Calculated properties

1. threefold-coordinated oxygen vacancy in a 3 nm HfO₂ film on 3.5 nm of SiO₂: r2SCAN (Freysoldt) binding energy 0.000 eV, memory window 4.34 V, log10 of the retention time in s 7.08, log10 of the erase time in s -0.696